First-principles data

With PBE, we obtain for the point defect Cu$_{i}^{0}$ in SiO$_{2}$ in P6$_{3}$22 (cell size N$_{atoms}$ = 36) a calculated largest E$_{g}$ near the Fermi energy of 1.697 eV and a calculated HOMO-LUMO gap of 0.489 eV. In the lab, undoped SiO2 (amorphous, fused silica) shows a band gap of 9.0 eV (298 K).

Calculations on a neutral Se interstitial in Cd2Zn2S3Se in Pm (32-atom cell) with HSE06@PBE yield a calculated largest E$_{g}$ near the Fermi energy of 1.935 eV and a calculated HOMO-LUMO gap of 1.935 eV.

With PBE, we obtain for the point defect Bi$_{S}$ in W$_{2}$SSe$_{3}$ in P3m1 (substitution level 1/4) (remark: doubtful: the moment doesn't fit the electron count, so bands are partly filled on this k-mesh) a calculated largest E$_{g}$ near the Fermi energy of 0.735 eV and a calculated HOMO-LUMO gap of 0.000 eV.

With PBEsol, we obtain for a neutral Si-on-Sn antisite in Mg2SnSiN4 in Ama2 (32-atom cell) a calculated largest E$_{g}$ near the Fermi energy of 0.763 eV and a calculated HOMO-LUMO gap of 0.763 eV.

Calculations on W$_{2}$SeTe$_{3}$ in P3m1 with B3LYP yield a calculated largest E$_{g}$ near the Fermi energy of 1.657 eV and a calculated HOMO-LUMO gap of 1.657 eV.

Calculations on CsCl-type CsH in Pm-3m with PBE yield a calculated largest E$_{g}$ near the Fermi energy of 2.596 eV and a calculated HOMO-LUMO gap of 2.596 eV. Experimentally, CsH (Fm-3m) has a band gap of 4.4 eV (at zero pressure).

Calculations on cotunnite-type BaI$_{2}$ with PW91 yield a calculated largest E$_{g}$ near the Fermi energy of 3.520 eV and a calculated HOMO-LUMO gap of 3.520 eV.

With r²SCANh, we obtain for the point defect Va$_{O}^{0}$ (site 2 of 3) in B-Ta$_{2}$O$_{5}$ in C2/c (cell size N$_{atoms}$ = 28) a calculated largest E$_{g}$ near the Fermi energy of 3.150 eV, a calculated HOMO-LUMO gap of 1.141 eV, a total magnetic moment per cell of 0.000 μB and a maximum site-projected spin moment of 0.001 μB. In experiments on undoped Ta2O5 (phase not stated), the band gap is 3.9 eV.

With HSE06, we obtain for InAl$_{2}$As$_{3}$ in P3m1 (-1% in-plane biaxial strain, (0001)-oriented (pseudocubic {111})) a calculated largest E$_{g}$ near the Fermi energy of 1.723 eV and a calculated HOMO-LUMO gap of 1.723 eV.

With optB88-vdW, we obtain for Ba$_{2}$HfZrO$_{6}$ in P4/mmm a calculated largest E$_{g}$ near the Fermi energy of 3.220 eV and a calculated HOMO-LUMO gap of 3.220 eV.

Calculations on a neutral S vacancy (site 2 of 4) in Mg5ZnS6 in Cmmm (24-atom cell) with HSE06@PBE yield a calculated largest E$_{g}$ near the Fermi energy of 2.496 eV and a calculated HOMO-LUMO gap of 2.496 eV.

With HSE06@PBE, we obtain for HfZrGe2O8 in I-4 a calculated largest E$_{g}$ near the Fermi energy of 6.247 eV and a calculated HOMO-LUMO gap of 6.247 eV.

Calculations on the point defect Va$_{Se}^{0}$ (site 5 of 5) in Mo$_{4}$Se$_{5}$S$_{3}$ in Cm (cell size N$_{atoms}$ = 24) with r²SCAN+D3(BJ) yield a calculated largest E$_{g}$ near the Fermi energy of 0.207 eV and a calculated HOMO-LUMO gap of 0.207 eV.

With PBEsol, we obtain for the point defect N$_{O}$ (site 1 of 2) in GeSiO$_{4}$ in C222$_{1}$ (substitution level 1/16) a calculated largest E$_{g}$ near the Fermi energy of 2.829 eV and a calculated HOMO-LUMO gap of 0.852 eV.

With WC, we obtain for the point defect Va$_{Sb}^{0}$ (next to 1 Ga and 3 In) in CuPt-ordered InGaSb$_{2}$ in R3m (cell size N$_{atoms}$ = 28) a calculated largest E$_{g}$ near the Fermi energy of 0.204 eV and a calculated HOMO-LUMO gap of 0.000 eV. As measured, undoped Ga0.5In0.5Sb (alloy, F-43m) has a band gap of 0.43 eV.

Calculations on the point defect Va$_{N}^{0}$ (next to 3 Si) in GeSi$_{5}$N$_{8}$ in I-4 (cell size N$_{atoms}$ = 28) with HSE06 yield a calculated largest E$_{g}$ near the Fermi energy of 1.545 eV, a calculated HOMO-LUMO gap of 1.109 eV, a total magnetic moment per cell of 0.998 μB and a maximum site-projected spin moment of 0.216 μB.

With PBE+D3, we obtain for the point defect Ga$_{i}^{0}$ in zincblende GaP in F-43m (cell size N$_{atoms}$ = 32) (remark: doubtful: the cell isn't fully relaxed) a calculated largest E$_{g}$ near the Fermi energy of 0.836 eV and a calculated HOMO-LUMO gap of 0.000 eV. Measurements on undoped GaP (cubic, F-43m) find a band gap of 2.26 eV (300 K).

With HSE06, we obtain for the point defect As$_{Bi}$ (site 3 of 3) in Bi$_{3}$Sb$_{3}$SeTe$_{8}$ in P1 (substitution level 1/6) a calculated largest E$_{g}$ near the Fermi energy of 0.379 eV and a calculated HOMO-LUMO gap of 0.379 eV.

With HSE06@PBE, we obtain for the point defect In$_{Al}$ (site 1 of 3) in GaAlN$_{2}$ in Cm (substitution level 1/9) a calculated largest E$_{g}$ near the Fermi energy of 3.869 eV and a calculated HOMO-LUMO gap of 3.869 eV.

With LDA, we obtain for the point defect Te$_{I}$ in Cs$_{2}$FI in P4/mbm (substitution level 1/8) a calculated largest E$_{g}$ near the Fermi energy of 1.973 eV and a calculated HOMO-LUMO gap of 0.430 eV.

With PBE, we obtain for the point defect Re$_{W}$ in a sheet of WTe$_{2}$ (substitution level 1/12) a calculated largest E$_{g}$ near the Fermi energy of 0.867 eV and a calculated HOMO-LUMO gap of 0.000 eV.

Calculations on the point defect Va$_{Sc}^{0}$ in ScAlN$_{2}$ in P4/mmm (cell size N$_{atoms}$ = 32) with PBE (remark: doubtful: the moment doesn't fit the electron count, so bands are partly filled on this k-mesh) yield a calculated largest E$_{g}$ near the Fermi energy of 1.482 eV and a calculated HOMO-LUMO gap of 0.000 eV.

With HSE06, we obtain for BaTiO3 in Amm2 a calculated largest E$_{g}$ near the Fermi energy of 3.853 eV and a calculated HOMO-LUMO gap of 3.853 eV. When BaTiO3 (perovskite) is measured, the band gap is 3.4 eV (thermal gap (electron-hole ionisation enthalpy), extrapolated to 0 K).

Calculations on a neutral Te vacancy (next to 3 Sb) in BiSbTe3 in R3m (35-atom cell) with HSEsol yield a calculated largest E$_{g}$ near the Fermi energy of 0.476 eV and a calculated HOMO-LUMO gap of 0.476 eV.